trigonal ordered Mg$_{0.25}$Cd$_{0.75}$S$_{0.25}$Se$_{0.75}$ [P3m1, No. 156] by PET-OMat-S (machine-learned potential) => bulk modulus 46 GPa
tetragonal ordered Cd$_{0.5}$Hg$_{0.5}$BeS$_2$ [I-42m, No. 121] by MACE-MPA-0 (machine-learned potential) => bulk modulus 63 GPa
tetragonal VSc$_2$AsO$_8$ [I-4, No. 82] by CHGNet 0.3.0 (machine-learned potential) => bulk modulus 153 GPa
orthorhombic V$_3$Sb [Cmcm, No. 63] by PET-OMAD-S (machine-learned potential) => bulk modulus 150 GPa
tetragonal CoLuC$_2$ [P4/nmm, No. 129] by GGA-PBEsol => bulk modulus 211 GPa
CsKPdSi2 [P-6m2] by GGA-PBEsol => bulk modulus 20 GPa
cubic AgTi [Pm-3m, No. 221] by HSE06 hybrid DFT => bulk modulus 103 GPa
tetragonal Ni$_4$Pt$_3$Co [P4/mmm, No. 123] by EAM (force field) => bulk modulus 194 GPa
triclinic C$_{14}$H$_{20}$MnN$_2$S$_{10}$ [P-1, No. 2] by r2SCAN+D3(BJ) => bulk modulus 11 GPa
monoclinic MnAuS$_2$ [P2/c, No. 13] by GGA-PBEsol => bulk modulus 110 GPa
NpN2 [Fm-3m] by HSE06 hybrid DFT (remark: doubtful) => bulk modulus 176 GPa
orthorhombic NiRu$_5$W$_2$ [Amm2, No. 38] by r2SCAN meta-GGA => bulk modulus 324 GPa